Calculated properties

- the reaction Mo(PF3)4* → Mo(PF3)3* + PF3* on Si-terminated hexagonal MoSi2(10-11): rev-vdW-DF2 Mo-P bond length in the transition state (breaking bond) 2.97 angstrom, imaginary frequency of the transition state (magnitude, rigid slab) 44 cm⁻¹, net QTAIM charge on the adsorbate in the transition state -0.20 e, zero-point energy correction to the forward activation energy -0.04 eV